{"formula": "Dy4NiGa12", "sg": "Im-3m", "xc": "PBE", "formation energy [eV/atom]": -0.6}
{"formula": "Ti3RuFe4C2", "sg": "P4/mbm", "xc": "PBE", "formation energy [eV/atom]": -0.3}
{"formula": "Sc3InAl2N6", "sg": "P4mm", "xc": "AM05", "remark": "doubtful: it includes the strain energy of another functional's geometry", "formation energy [eV/atom]": -1.5}
{"formula": "CaF2", "sg": "Pmc21", "xc": "PBEsol", "formation energy [eV/atom]": -3.8, "measured": "CaF2 (Fm-3m): formation enthalpy -1225.2 kJ/mol (298 K)"}